Calculated properties

Compound & Space group & Case & Functional & Result & experiment \\
\hline
Ca3Sn & Pm-3m & - & r²SCAN & density 3.18 g/cm³; cohesive energy 2.90 eV/atom; states at Fermi level 0.085 per eV per atom & - \\
AuGd3O6 & P-1 & - & r²SCAN & density 9.01 g/cm³; energy above competing phases -13 meV/atom; cohesive energy 6.14 eV/atom & - \\
CaH & R-3m & - & rev-vdW-DF2 & density 1.70 g/cm³; energy above competing phases 63 meV/atom; states at Fermi level 0.33 per eV per atom & - \\
orthorhombic InS & Pnnm & - & vdW-DF3-opt2 & density 5.18 g/cm³; energy above competing phases -20 meV/atom & density = 5.18 g/cm³ \\
Ba2SiO4 & Pnma & - & r²SCAN & density 4.65 g/cm³; energy above competing phases 104 meV/atom; cohesive energy 6.03 eV/atom & density = 5.4 g/cm³ \\
α-ZrSb2 & - & - & r²SCAN & density 7.48 g/cm³; energy above competing phases -18 meV/atom; cohesive energy 4.23 eV/atom; states at Fermi level 0.17 per eV per atom & - \\
Pt3Ni2 & Cmmm & - & r²SCAN & density 17.11 g/cm³; energy above competing phases 28 meV/atom; cohesive energy 5.37 eV/atom; states at Fermi level 1.15 per eV per atom & - \\
PbBiO(AsO4) & P-1 & - & r²SCAN & density 7.34 g/cm³; energy above competing phases -6 meV/atom; cohesive energy 4.17 eV/atom & - \\
Pd3La7 & P63mc & - & r²SCAN & density 6.95 g/cm³; energy above competing phases -16 meV/atom; cohesive energy 4.52 eV/atom; states at Fermi level 1.05 per eV per atom & - \\
IrFeO4 & I41md & - & r2SCAN+rVV10 & density 8.45 g/cm³; energy above competing phases 13 meV/atom; cohesive energy 5.21 eV/atom & - \\
VTiN & P4/nmm & - & r²SCAN & density 5.69 g/cm³; energy above competing phases -23 meV/atom; cohesive energy 6.06 eV/atom; states at Fermi level 0.43 per eV per atom & - \\
Mn3Cr(PO4)4 & Pm & - & r2SCAN+U & density 3.67 g/cm³; energy above competing phases 23 meV/atom & - \\
Sb2S & P21/m & - & r2SCAN+rVV10 & density 4.80 g/cm³; energy above competing phases 129 meV/atom; cohesive energy 2.94 eV/atom; states at Fermi level 0.03 per eV per atom & - \\
Fe2Mn3Ge3 & P63/mcm & - & r²SCAN & density 7.51 g/cm³; energy above competing phases 15 meV/atom; cohesive energy 3.98 eV/atom; states at Fermi level 0.44 per eV per atom & - \\
TaW2B4 & Immm & - & r²SCAN & density 14.33 g/cm³; energy above competing phases 30 meV/atom; cohesive energy 7.44 eV/atom; states at Fermi level 0.29 per eV per atom & - \\
TlSn2Te3 & P-3m1 & - & r²SCAN & density 6.93 g/cm³; energy above competing phases 9 meV/atom; cohesive energy 2.86 eV/atom; states at Fermi level 0.54 per eV per atom & - \\
Sc2CS & P63/mmc & - & r2SCAN+rVV10 & density 3.65 g/cm³; energy above competing phases 7 meV/atom; cohesive energy 6.37 eV/atom & - \\
BaMg2S3 & Immm & - & r2SCAN+rVV10 & density 3.41 g/cm³; energy above competing phases 25 meV/atom; cohesive energy 4.44 eV/atom & - \\
Cd2ZnTe3 & Imm2 & - & r²SCAN & density 5.67 g/cm³; energy above competing phases 7 meV/atom; cohesive energy 2.30 eV/atom & - \\
monoclinic VLiO3 & C2/c & - & r2SCAN+rVV10 & density 3.10 g/cm³; energy above competing phases 17 meV/atom; cohesive energy 5.56 eV/atom & density = 3.0005 g/cm³ (monoclinic) \\
BeNb3C & Cmcm & - & r²SCAN & density 7.22 g/cm³; energy above competing phases -11 meV/atom; cohesive energy 6.58 eV/atom; states at Fermi level 0.46 per eV per atom & - \\
Ga6Ru5Mg & Immm & - & r²SCAN & density 9.45 g/cm³; energy above competing phases -1 meV/atom; cohesive energy 4.54 eV/atom; states at Fermi level 0.21 per eV per atom & - \\
YNaO2 & R-3m & - & r²SCAN & density 4.33 g/cm³; energy above competing phases 10 meV/atom; cohesive energy 5.76 eV/atom & - \\
Zr8O2N3 & R-3m & - & r²SCAN & density 6.91 g/cm³; energy above competing phases 106 meV/atom; cohesive energy 6.79 eV/atom; states at Fermi level 0.46 per eV per atom & - \\
WCsF7 & Pa-3 & - & r²SCAN & density 4.97 g/cm³; energy above competing phases -96 meV/atom; cohesive energy 4.67 eV/atom & - \\
Hg3SeS2 & Cc & - & r²SCAN & density 7.59 g/cm³; energy above competing phases 25 meV/atom; cohesive energy 1.86 eV/atom & - \\
FeB-type ZrGe & - & - & LDA & density 7.60 g/cm³; energy above competing phases -30 meV/atom; states at Fermi level 0.18 per eV per atom & - \\
Ta2AlO6 & Cmmm & ISPIN = 1 & r²SCAN & density 8.35 g/cm³; cohesive energy 7.12 eV/atom & - \\
InBi4Se7 & P-3m1 & - & r2SCAN+rVV10 & density 7.34 g/cm³; energy above competing phases 39 meV/atom; cohesive energy 3.08 eV/atom; states at Fermi level 0.63 per eV per atom & - \\
stannite CdCu2SiTe4 & I-42m & - & r²SCAN & density 5.77 g/cm³; energy above competing phases 10 meV/atom; cohesive energy 3.06 eV/atom & density = 5.8811 g/cm³ (tetragonal, calculated from X-ray cell) \\
Al2MgGe2 & P-3m1 & - & r²SCAN & density 3.77 g/cm³; energy above competing phases -31 meV/atom; states at Fermi level 0.09 per eV per atom & - \\
SmAsTe & Pnma & - & HSE06+D3 & density 7.90 g/cm³; energy above competing phases -117 meV/atom & - \\